{"compound": "low-density a-InGaZnO4 (ρ = 4.75 g/cm³)", "system": "Ga atom (bonded to 4 O; 3.53 Å from the defect) at interstitial H (charge +1; as a hydroxyl; nearest metals In at 2.6 Å, In at 2.6 Å, Zn at 2.8 Å, In at 2.8 Å and Zn at 3.0 Å)", "method": "LAK on r²SCAN geometries", "remark": "such values missed their lab check; a learned potential made the glass; the sign means little, as η is near 1", "quadrupole coupling C_Q of ⁷¹Ga [MHz]": -11.8}
{"compound": "amorphous Ga2O3", "system": "Ga atom (bonded to 5 O at 1.86 to 2.01 Å), defect-free, quenched sample 4", "method": "r2SCAN", "remark": "such values missed their lab check; a learned potential made the glass; the sign means little, as η is near 1", "quadrupole coupling C_Q of ⁷¹Ga [MHz]": -3.3, "field-gradient asymmetry η": 0.99}
{"compound": "a-GaZnO (Ga:Zn = 2:1)", "system": "Ga atom (bonded to 4 O; 3.80 Å from the defect) at an O vacancy holding one H (charge -1; as H on metal; the missing O was bonded to 2 Ga and 1 Zn; nearest metals Ga at 1.4 Å, Zn at 1.5 Å, Ga at 2.1 Å, Zn at 3.1 Å and Ga at 3.3 Å)", "method": "r2SCAN", "remark": "such values missed their lab check; a learned potential made the glass; metals trap two of the electrons, and in HSE06 such forms are almost never as stable as charge +1", "quadrupole coupling C_Q of ⁷¹Ga [MHz]": -8.5, "field-gradient asymmetry η": 0.15}
{"compound": "a-InGaO (In:Ga = 1:1)", "system": "Ga atom (bonded to 5 O at 1.84 to 2.14 Å), quenched sample no. 4, free of defects", "method": "HSE06 on r²SCAN geometries", "remark": "such values missed their lab check; a learned potential made the glass", "quadrupole coupling C_Q of ⁷¹Ga [MHz]": -13.5}
{"compound": "amorphous mixed oxide of indium, gallium and zinc in the atomic proportions 1:2:1", "system": "Ga atom (neighbours O at 1.83, 1.85, 1.87 and 1.87 Å; nearest metal Zn at 2.87 Å; 2.39 Å from the defect) at interstitial H (charge +1; as a hydroxyl; nearest metals Ga at 2.4 Å, Zn at 2.7 Å, In at 2.7 Å, Ga at 2.8 Å and In at 3.0 Å)", "method": "LAK on r²SCAN geometries", "remark": "such values missed their lab check; a learned potential made the glass", "quadrupole coupling C_Q of ⁷¹Ga [MHz]": 22.6, "field-gradient asymmetry η": 0.69}
{"compound": "amorphous mixed oxide of indium, gallium and zinc in the atomic proportions 1:3:2", "system": "Ga atom (bonded to 4 O at 1.82 to 1.90 Å) (the higher in coupling of 2 such), quenched sample no. 1, free of defects", "method": "r²SCAN with semicore states", "remark": "such values missed their lab check; a learned potential made the glass", "quadrupole coupling C_Q of ⁷¹Ga [MHz]": 29.1}